crystal; space group; system; functional; density of electronic states g(E) within roughly 0.2 eV on either side of the Fermi level [states/eV per atom]; spin polarization near the Fermi level [%]; polycrystalline shear modulus in the Voigt-Reuss-Hill approximation [GPa]; VRH Young's modulus [GPa]; elastic constant C11 [GPa]; elastic constant C12 [GPa]
V3GaC; Pm-3m; constrained to the Ti3GaC lattice; DFT-PBEsol; 1.134; 11.57; 43.30; 114.8; 184.6; 72.71